DFT results

HCOOH* dissociation to HCOO* and H* on the Ir(111) surface with 1.9 preadsorbed EtCp ligands per nm², 1.61 nm² cell | rev-vdW-DF2 (remark: this method missed its lab check on clean surfaces' barriers) | activation energy from the adsorbed reactant: 0.18 eV | reverse barrier height, E_b,rev, from products at infinite separation on the surface: 0.71 eV
surface reaction CCHCHCHC_ads → CHCHC_ads + CHC_ads on Rh(211) with an O precoverage of 5.6 × 10¹⁴ atoms/cm², 1.07 nm² cell | optB88-vdW//rev-vdW-DF2 (remark: the same calculation in rev-vdW-DF2 missed its lab check on clean surfaces' barriers; the layer rearranges into a higher form than its reference, and a lower one may exist; the search may have missed a lower arrangement of the layer) | activation energy from the adsorbed reactant: 1.65 eV | reverse barrier height, E_b,rev, from products at infinite separation on the surface: 0.89 eV | ΔE_a,app (covered − clean), with gas-phase reference states: 1.02 eV
reaction MoHCp(CO)3* → MoHCp(CO)2* + CO* on Mo(110) precovered with 1.7 (Cp) per nm², 1.75 nm² cell | rev-vdW-DF2 (remark: this method missed its lab check on clean surfaces' barriers; an adsorbed state may be short-lived; it may split as it lands; an earlier saddle may be higher) | activation energy from the adsorbed reactant: 0.12 eV
the reaction CH3OH* → CH3* + OH* on Ru(10-15) precovered with 1.2 dmpd per nm², 1.69 nm² cell, dmpd: 2,4-dimethylpentadienyl | rev-vdW-DF2 (remark: this method missed its lab check on clean surfaces' barriers) | activation energy from the adsorbed reactant: 1.40 eV | reverse barrier height, E_b,rev, from products at infinite separation on the surface: 2.58 eV | transition-state energy relative to the gas-phase reactant: 0.45 eV